Crystal	Space group	Case	Method	Remark	Result
gaseous Ga(dmae)	-	name: (2-dimethylaminoethoxo)gallium	binary-encounter-Bethe (BEB) theory on Hartree-Fock orbitals with an ωB97M-V threshold	not checked against measurements	total ionisation cross section σ_ion for 50 eV electrons 15.4 Å²; total ionisation cross section σ_ion for 70 eV electrons 16.6 Å²; total ionisation cross section σ_ion for 100 eV electrons 16.4 Å²; total ionisation cross section σ_ion for 200 eV electrons 13.4 Å²; total ionisation cross section σ_ion for 500 eV electrons 8.17 Å²; total ionisation cross section σ_ion for 1000 eV electrons 5.07 Å²
hydroxylated (111) surface of bixbyite In2O3 with a bridging OH density of 3.4 nm⁻²	-	band of the bend of OH bonded to three In (the lower in wavenumber of 2 such; 3 modes per cell) at the reacting site after the step O-H* + HfCl4 → O-HfCl3* + HCl, slab model with a cell area of 1.8 nm²	PBEsol	such values missed their lab check in r2SCAN+rVV10; the product may have lower forms	intensity-weighted mean harmonic frequency 772 cm⁻¹
antipolar orthorhombic (Pbca) ZrO2 with Co on 3.12% of the cation sites and compensating vacancies on 1.56% of the O sites	-	stress-free, one quasi-random Zr31CoO63 cell	LDA	not checked against measurements	shortest lattice parameter of the pseudocubic cell 4.982 Å; b_pc (a_pc ≤ b_pc ≤ c_pc) 5.037 Å; longest pseudocubic axis 5.202 Å
the gas-phase reaction Si(NCO)4 + HF → SiF(NCO)3 + HNCO	-	-	transition-state theory on ωB97M(2)//PBE0-D3(BJ)	not checked against measurements; the barrier from the reactants' complex may be much higher	log10(k_obs/s⁻¹) under pseudo-first-order conditions, 100 Pa co-reactant, 200 °C -8.5; log10(k_obs/s⁻¹) under pseudo-first-order conditions, 100 Pa co-reactant, 300 °C -6.6; log10(k_obs/s⁻¹) under pseudo-first-order conditions, 100 Pa co-reactant, 400 °C -5.3
vacancy of P beside a vacancy of P in the same plane in free-standing monolayer phosphorene	-	-	r²SCAN+rVV10	depends on the cell's size; not checked against measurements	E_bind (neutral defects, energy released on pairing) 1.99 eV
barium zinc silicide (BaZnSi)	P63/mmc	r²SCAN geometry	r²SCAN + Boltzmann transport with a constant relaxation time	this method missed its lab check on Hall coefficients for a constant mean free path; the mean Hall coefficient's sign depends on the scattering that is assumed; so anisotropic that a polycrystal's value can lie far from the mean	ordinary R_H at 295 K (H ∥ a, low-field limit, negative if electron-like) -12.7 ×10⁻¹⁰ m³/C; R_H (ordinary, B → 0, B ∥ c, T = 295 K, negative if electron-like) 44.4 ×10⁻¹⁰ m³/C; 295 K ordinary Hall coeff. (low field, avg. over directions, − for electrons, + for holes) 6.34 ×10⁻¹⁰ m³/C
a-Ga2O3	-	reaction Ga-O + H2O → Ga-OH + H-O of one molecule with one Ga-O bond, for one 1.79 Å Ga–O bond selected for low product energy, attacked Ga coordinated by 4 O, leaving O by 2 Ga, Ga–O–Ga angle 103°	transition-state theory on r²SCAN+rVV10	not checked against measurements; a learned potential made the glass; other bonds change too; includes the molecule's move from another atom, where it may react more easily; the attacked bond doesn't fully break; no tunnelling or back reaction	common logarithm of the preexponential factor A in s⁻¹ (T = 25 °C, zero-point contribution included) 14.8; common logarithm of the preexponential factor A in s⁻¹ (T = 400 °C, zero-point contribution included) 14.4; common logarithm of the preexponential factor A in s⁻¹ (T = 900 °C, zero-point contribution included) 14.3
nickel monoaluminide	Pm-3m	(111) biaxial tension, equal in-plane strains, zero out-of-plane normal stress	r2SCAN	past the first instability in r2SCAN	interatomic distance of the most elongated Ni-Al neighbor pair at 22% applied biaxial strain 2.955 Å; interatomic distance of the most elongated Ni-Al neighbor pair at 24% applied biaxial strain 3.000 Å
BaSnO3 (perovskite)	-	(110) film, 0% epitaxial strain, C2/m structure	PBEsol	not checked against measurements; its symmetry isn't settled; a negative frequency is imaginary	lowest zone-center optical phonon frequency of the 20-atom cell without LO-TO splitting -17 cm⁻¹; frequency of the hardest optical Γ mode in the 20-atom cell with no LO-TO correction 735 cm⁻¹
α-quartz silica	-	Si-site B next to O-site N, charge 0, spin 1, about C1 symmetry, nucleus: O with 1 B at 1.42 Å and 1 Si at 1.60 Å, 2.43 Å from the atom with the most spin	r²SCAN on HSE06 geometries	the ground state is unsure; HSE06, which gave the structure, may spread the hole too far; in a test radical the isotropic part was over 25% off the all-electron value	Fermi contact hyperfine coupling a_iso of ¹⁷O -5.54 MHz; ¹⁷O anisotropic HFCC A_aniso (A∥ = A_iso + 2A_aniso) -3.44 MHz
substitutional Hf on one Al site 5.8 Å below the Al-terminated RuAl(100) surface	-	-	BEEF-vdW on rescaled rev-vdW-DF2 geometries	the same calculation in rev-vdW-DF2 missed its lab check on pure metals	formation energy of substitutional Hf on the Al site (referenced to the elemental solids) -0.38 eV
electron-impact dissociative attachment of Si(O)HBr gas forming SiHBr and O⁻	-	-	B2GP-PLYP-D3(BJ)//ωB97X-D3(BJ)	not checked against measurements	0 K thermochemical limit for the reaction 4.65 eV
monoclinic HfO2(-111) fluorinated to 18.3 F atoms/nm²	-	C atom (bonded to 3 H and N; one of 4 alike) of intact adsorbed SiMe2(NMe2)2, surface concentration Γ = 0.76 nm⁻²	PBEsol ΔSCF on r²SCAN+rVV10 geometries	not checked against measurements; the surface is metastable, as it has a lower form; a bond of the surface opens	C 1s core-level binding energy minus that of C bonded to 3 H and one N in SiMe2(NMe2)2(g) 1.74 eV
bare Co(0001)	-	surface Co atom (bonded to 9 Co, and to O and C of the adsorbate; level with the adsorbate-free surface's top heavy atom; one of 2 alike) beside reacted Mo(CO)6 (split into C5MoO5 (on Co) and CO (on Co)), coverage 1.19 per nm²	r²SCAN on r²SCAN+rVV10 geometries	other products may be lower	Bader atomic charge q(Co) in the electronic ground state 0.15 e; final-state partial charge on Co from Bader analysis, including the charge of the core hole 0.03 e; ground-state μ_spin(Co) 1.80 μB; Co atomic spin moment (core-hole state) 0.50 μB; max–min spread in initial-state Co 2p3/2 chemical shifts among like atoms 0.10 eV
NH2/NH-terminated β-Si3N4(10-10) (4.5 and 4.5 nm⁻², respectively)	-	recoil ejection of NH2 from the surface, entire NH2 fragment knocked perpendicularly away from the surface, initially held by 1 N–Si bond with its N atom 0.52 Å lower than the highest atom, lateral cell area 1.32 nm², 0 K	r²SCAN+rVV10 on r²SCAN geometries	not checked against measurements	energy required to fully detach neutral NH2 without re-optimisation of either fragment 4.79 eV
gas-phase dissociation Co(CO)(NO)(CNMe)⁺ → Co(NO)(CNMe)⁺ + CO	-	CNMe: methyl isocyanide	ωB97M-V//ωB97X-D3(BJ)	not checked against measurements; far from the other functionals; spin-contaminated; a ground state's spin is unsure	dissociation energy at 0 K 0.92 eV
TiN(111) covered by a complete O layer continuing the N sublattice, with H on one third of the O atoms	-	reaction OH* + BuSH → SBu* + H2O (BuSH = butanethiol), 0.93 nm² slab cell, gas phase at 10 Pa	transition-state theory on r²SCAN+rVV10	not checked against measurements	lg(A/s⁻¹), desorption of the gaseous product, T = 250 °C 12.3; lg(k_des/s⁻¹) for gaseous product desorption, T = 250 °C 12.7
Al-terminated θ-CuAl2(100) under a thin melt-quenched Al2O3 layer	-	overlayer: 52 atoms/nm², samples averaged: 2, as-cut height of top layer over next (Al) layer: 1.09 Å, surface cell: 115 Å²	r2SCAN	a learned potential made the layer; the bare face reconstructs in this cell	mean Al–Al bond distance between adsorbed atoms and the substrate 2.77 Å; average Al-O bonding distance, added atoms to substrate atoms 1.83 Å
cyclo[C(CH2CH3)(SiH3)CHCHCHCH]/δ-Ni2Si(100), Ni-terminated (axes b < a < c)	-	-	rev-vdW-DF2	-	change in zero-point vibrational energy (ZPVE) upon adsorption -0.02 eV; net adsorbate charge (Bader partitioning of the electron density) -0.13 e; work function change upon adsorption at one adsorbate per 1.05 nm² -0.78 eV; highest unscaled harmonic adsorbate frequency ω_max 3105 cm⁻¹
atomic F on the Cu(111) surface	-	2.0 F atoms/nm², most stable site	rev-vdW-DF2	-	height h of F above the top atoms of the bare surface 1.46 Å; distance between F and the closest Cu atom 2.09 Å; atoms-in-molecules (AIM) charge of fluorine -0.69 e
interstitial O at the metastable form of the coincidence interface of Si-terminated NiSi2(111) with N-terminated TiN(111)	-	minimum-energy site, areal solute density 1/0.88 nm⁻², commensurate 7:12 surface cells, θ = 10.9°, ε(TiN) = -2.8%, -2.8%	r2SCAN	an idealized interface, with no sites tried inside the TiN; the clean interface may be only metastable	nearest Si neighbour distance from the O solute 1.62 Å; nearest Ni neighbour distance from the O solute 2.08 Å; net Bader charge of the O solute -1.64 e; site volume of the O solute from Voronoi tessellation 11.6 Å^3
amorphous ZrSiO4	-	reaction Si-O + H2O → Si-OH + H-O of one molecule with one Si-O bond, at one 1.67 Å bond picked as typical, with the attacked Si bonded to 4 O, and the leaving O to 1 Si and 2 Zr at angles of 126° and 129° to the bond, in the product	r²SCAN+rVV10	a learned potential made the glass; other bonds change too; the attacked bond doesn't fully break	Bader charge on Si at the site of attack 3.23 e; net atomic charge of the leaving O from Bader analysis -1.45 e; Bader effective charge of the O atom originating from the molecule -1.42 e; Bader charge on the transferred H atom 0.65 e
monoclinic zirconia	P21/c	Zr-site Si next to a missing O atom, most stable configuration of each charge state	DD-r²SCAN	its two charges lie on unlike sites or axes; not checked against measurements	(+2/0) charge transition level above the VBM 4.53 eV; dε(+2/0)/dP, referenced to the VBM 18 meV/GPa; rate of change with pressure of E_C − E_T for the (+2/0) level -16 meV/GPa
Zr2Ni7 intermetallic	C2/m	after r2SCAN structural relaxation, unit cell with a < c < b	r²SCAN + Boltzmann transport with a constant mean free path	not checked against measurements	transverse Lorentz-force magnetoresistance Δρ/ρ (mean over three axes, B × MFP = 100 T nm) 2.6 %; transverse Lorentz-force magnetoresistance Δρ/ρ (mean over three axes, B × MFP = 1000 T nm) 61 %; orbital LMR at B × MFP = 100 T nm (mean of three axes) 1.2 %; orbital LMR at B × MFP = 1000 T nm (mean of three axes) 22 %
tantalum disilicide	P6222	vacancy-mediated migration of Cu, Ta-site species + V_Ta pair, chemical-potential range cut off by elemental precipitation or spontaneous vacancies, stability against other compounds not imposed	RPBE on r²SCAN geometries	the same calculation in r2SCAN missed its lab check; an upper bound; diffusion in real samples may be far faster	diffusion activation energy at the equilibrium vacancy concentration under Ta-rich conditions 7.98 eV; diffusion activation energy at the equilibrium vacancy concentration under Si-rich conditions 6.64 eV
chlorine loss from Al(N(CH3)2)3Cl* to give Al(N(CH3)2)3* and Cl* on aluminum-terminated θ-CuAl2(001)	-	-	harmonic transition-state theory on RPBE//rev-vdW-DF2	-	base-10 logarithm of the forward reaction rate constant in s⁻¹ at 200 °C 7.4; base-10 logarithm of the forward reaction rate constant in s⁻¹ at 300 °C 8.5; base-10 logarithm of the forward reaction rate constant in s⁻¹ at 400 °C 9.3; log10(k_rev/s⁻¹) at 300 °C, per site at unit coverages 5.3
three-Ga-backed N dangling-bond trap near the HfO2-on-GaN(0001) interface	-	distance from interface 2 1.2 Å, within GaN, (000-1) N-face in contact with HfO2	r2SCAN	one site in one model; shallow levels aren't counted	thermodynamically stable charge state for E_F at the GaN valence band maximum 0.00 e; stable charge state for the Fermi level at the GaN conduction band minimum -1 e
boron-doped wurtzite AlN (16.7% of cation sites)	-	(0001) film, -3% epitaxial strain, one Al40B8N48 SQS supercell	r2SCAN	the same calculation in r2SCAN+rVV10 missed its lab check; linear only in small strains; functionals disagree widely	electromechanical coupling factor kt² 0.1 %
gas-phase reaction SnMe3(NEtMe) → SnMe2(NEtMe) + Me	-	-	CCSD(T)//PBE0-D3(BJ)	-	enthalpy of bond dissociation at 298 K 278.8 kJ mol⁻¹
[Ce(HO2)3(H2O)4]⁺(aq)	-	roughly bicapped square antiprismatic, singlet, ligand bound by 3 O and 3 OH, protonated at coordinated O ×3; ligand, in any protonation state: peroxide	B3LYP-D4/C-PCM with no outer waters	-	internuclear distance between the most positively charged H and the O bonded to it 0.971 Å; ZPE 382.0 kJ mol⁻¹; CN(Ce) 10.0
model of the native oxide film on cobalt, wurtzite CoO(0001) with bridging OH at a surface density of 5.7 nm⁻²	-	acetic acid adsorbed, 1.40 nm² periodic slab model	r²SCAN+rVV10	-	d_min(H_molecule–O_surface) 1.58 Å; d_min(O_molecule–H_surface) 1.80 Å; max. Δd/d_0 of the molecule's O-H bonds on adsorption 6 %; Q_Bader(adsorbate) -0.06 e
aqueous conversion of [Cu(NO3)(H2O)3] (tetrahedral, singlet, ligand bound by 1 O) to [Cu(NO3)(H2O)2] (T-shaped, singlet, ligand bound by 1 O)	-	balanced by liquid water; ligand, in any protonation state: nitrate	ωB97M-V/SMD//B3LYP-D4 with no outer waters	not checked against measurements	standard-state Gibbs free energy change (25 °C) -3.5 kJ mol⁻¹